Computed values

Pb3Ca3Sr2 [P6_3/mcm] by r²SCAN -> net magnetic moment μ 0.0 μB/atom
Hg2AgBS4(110) surface [Pmn2_1] by r²SCAN+rVV10 -> ionisation energy 5.7 eV
InZn2SbO6 [R3] by HSE06 -> calculated minimum direct energy gap 3.15 eV
BaLaO [P4/nmm] by r²SCAN (remark: the magnetic order is undecided) -> largest atom-resolved magnetic moment 0.15 μ_B, volume magnetization μ0M 0.00 T, absolute spin polarisation at the Fermi level 0.00 %, energy of the lowest non-ferromagnetic order relative to the ferromagnetic state -3 meV per magnetic atom